First-principles data

According to GGA-PBEsol, Hf2CO in R-3m has an E_form of -1.9 eV/atom.
According to GGA-PBE, C2SiN4 in Pm (remark: doubtful: it includes the strain energy of another functional's geometry) has an E_form of 0.1 eV/atom.
According to r²SCAN, TiMoN2 in No. 164 has an E_form of -1.1 eV/atom.
At the GGA-PBE level, ordered Nb0.5Ta0.5VO4 in No. 47 shows an E_form of -2.5 eV/atom.
At the PET-OMAD-S (machine-learned potential) level, ordered Ba0.5Ca0.5BiSb in No. 8 shows an E_form of -0.5 eV/atom.
At the GGA-PBE level, titanium(III) orthophosphate (TiPO4) in No. 63 shows an E_form of -2.5 eV/atom.
According to PBE+D3, ordered InSe0.75S0.25 in No. 156 (P3m1 configuration, 0% heteroatomic pairs) (remark: doubtful: it includes the strain energy of another functional's geometry) has an E_form of -0.5 eV/atom.
At the PET-OMat-S (machine-learned potential) level, GaB5N5P in No. 156 (remark: doubtful: it includes the strain energy of another functional's geometry) shows an E_form of -0.3 eV/atom.
At the MACE-MPA-0+D3(BJ) (machine-learned potential) level, cesium metaniobate (CsNbO3) in No. 38 shows an E_form of -2.5 eV/atom.
According to rev-vdW-DF2, Ge2SbTe2I3 in No. 63 has an E_form of -0.3 eV/atom.
At the revTPSS level, Pb2HfTaO6 in No. 225 (remark: doubtful: it includes the strain energy of another functional's geometry) shows an E_form of -2.3 eV/atom.
According to GGA-PBE, Pb2LuNbO6 in No. 225 has an E_form of -2.2 eV/atom.
According to GGA-PBE, PtPdNi2Si4 in No. 6 has an E_form of -0.5 eV/atom.
According to rev-vdW-DF2, Al4C2Ge in No. 160 has an E_form of 0.1 eV/atom.
According to MACE-MPA-0 (machine-learned potential), Co3Ni2Si10 in No. 166 has an E_form of -0.4 eV/atom.
According to GGA-PBE, KTaS3 in No. 161 has an E_form of -1.0 eV/atom.
At the PW91 level, Sr2HfZrO6 in P4/mmm (remark: doubtful: it includes the strain energy of another functional's geometry) shows an E_form of -3.4 eV/atom.
According to PET-OMat-S (machine-learned potential), RuCu3 in R-3m has an E_form of 0.2 eV/atom.
According to LDA, RhCoAl4 in P4/mmm has an E_form of -0.6 eV/atom.
According to GGA-PBE, Ba2Mg3MnCd4 in No. 129 has an E_form of -0.1 eV/atom.
At the WC level, antiperovskite Fe3GaC (ferromagnetic order) (remark: doubtful: it includes the strain energy of another functional's geometry) shows an E_form of -0.1 eV/atom.
According to GGA-PBE, ScCu2 in No. 139 has an E_form of -0.3 eV/atom.
At the MACE-MPA-0 (machine-learned potential) level, Zr2Nb3N5 in No. 166 shows an E_form of -1.3 eV/atom.
At the r²SCAN level, NbTi3Si3Ge in No. 6 (remark: doubtful: it includes the strain energy of another functional's geometry) shows an E_form of -0.5 eV/atom.
At the GGA-PBE level, C15 TaCo2 in No. 227 shows an E_form of -0.2 eV/atom.
At the GGA-PBEsol level, ZrNi4Pd in No. 216 shows an E_form of -0.5 eV/atom.
At the MACE-MPA-0 (machine-learned potential) level, FeCo2Sn3 in Cmmm shows an E_form of -0.1 eV/atom.
According to PBE+D3(BJ), W2MoVS8 in No. 25 has an E_form of -1.0 eV/atom.
At the MACE-MPA-0 (machine-learned potential) level, hexagonal dinickel silicide shows an E_form of -0.5 eV/atom. As measured, Ni2Si (anti-PbCl2 type, low-temperature form, Pnma) has a formation enthalpy of -132 kJ/mol, or -0.455 eV/atom (298 K).
According to MACE-MPA-0 (machine-learned potential), SrSnS3 in No. 62 has an E_form of -1.0 eV/atom.
According to PET-OMat-S (machine-learned potential), MgLa2P2Te in No. 187 has an E_form of -1.1 eV/atom.
According to LDA, Na4MnN2S in No. 123 (remark: doubtful: it includes the strain energy of another functional's geometry) has an E_form of -0.6 eV/atom.